Formula  Symmetry  Method  Average Te-site bond length (first coordination sphere) [Å]
Pb2MgZnTe4  Pm  HSE06 hybrid DFT  2.853
Sc2Ge2Te7  C2/m  r2SCAN meta-GGA  2.629
Ba2SiTeSe3  P21/m  HSE06 hybrid DFT  2.514
C4H8N2Te4  C2/m  r2SCAN+D3(BJ)  2.105
ordered Zn0.5Hg0.5Te  P21/m  rev-vdW-DF2  2.770
C7H8Te  P21  rVV10  1.692
BaSbTe2F  P21/c  r2SCAN+D3(BJ)  2.826
C3H6Te  P21/c  r2SCAN+D3(BJ)  1.988